Compound	Space group	Case	Theory	Remark	Total magnetic moment per atom [μB/atom]	measured
WV2ReS8	P-6m2	+1.5% shear strain between [1-100] and [0001]	PBE+D3(BJ)	-	0.12	-
MnNiAl	P6₃/mmc, no. 194	-	LDA	-	1.05	-
MnNi₃	P-6m2, no. 187	-	LDA	-	0.29	Ni0.75Mn0.25 (Pm-3m): saturation moment per atom 1.02 μB (atomically ordered)
Ca3Ni3In	Pnma	-	PBE	-	0.00	-
Ba₃VRhO₆	C2/c, no. 15	-	PBE+U	-	0.18	-
ferrous selenide	P6₃/mmc, no. 194	at a pressure of 3 GPa	WC	-	1.21	-
CoFe	Cmmm, no. 65	-	AM05	-	2.16	CoFe (Pm-3m): saturation moment per atom 2.42 μB (ordered alloy)
Pb2FeTaO6	P4/mmm	+1.6% biaxial strain in the (001) plane	r2SCAN	not the ground state	0.49	-